First-principles data

At the transition-state theory on r2SCAN+rVV10 level, the reaction O-H* + HfCp(NMe2)3 → O-Hf(C5H5)(NMe2)2* + HNMe2 (HfCp(NMe2)3 = (cyclopentadienyl)tris(dimethylamido)hafnium) at a full inhibitor layer of 1,2,4-triazole (bound by triazole + OH* → C2H2N3* + H2O; 3.4 per nm²) on amorphous SiO2 with 4.1 OH per nm² (1.45 nm² cell, gas at 10 Pa) (remark: not checked against measurements; a spectator ligand has slipped on or left its metal; from a constrained structure, not a true saddle; one patch of a glass that a learned potential made; the slab has a lower form; with estimated vibrations) shows a log10 of the net rate per site in s⁻¹ at 150 °C, ignoring competing reactions of -16.7, a log10 of the net rate per site in s⁻¹ at 250 °C, ignoring competing reactions of -14.5 and a log10 of the net rate per site in s⁻¹ at 350 °C, ignoring competing reactions of -13.0.
At the transition-state theory on rev-vdW-DF2//r2SCAN+rVV10 level, the reaction MoF6 → MoF5* + F* at a full inhibitor layer of butanethiol (bound by BuSH → C4H9* + S* + ½ H2; 2.7 per nm²) on bare W(110) (1.48 nm² cell, gas at 10 Pa) (remark: not checked against measurements; a higher saddle may lie on the way; an unconfirmed saddle; its electronic state is in doubt; the inhibitors move aside, over an unknown barrier; the product can fall back, so it assumes a further step that takes 1 s; with estimated vibrations) shows a log10 of the net rate per site in s⁻¹ at 250 °C, ignoring competing reactions of 3.4, a log10 of the net rate per site in s⁻¹ at 400 °C, ignoring competing reactions of 1.5 and a log10 of the net rate per site in s⁻¹ at 550 °C, ignoring competing reactions of -1.0.